Simulation summary

compound; symmetry; functional; CIELAB lightness L*; CIE a*; b*; chroma C*
ScZrSb2; I41/amd; r2SCAN+rVV10; 71; 0.00; -4; 4
Ti2V2Ir; I4/mmm, No. 139; r²SCAN; 80; 0.00; 4; 4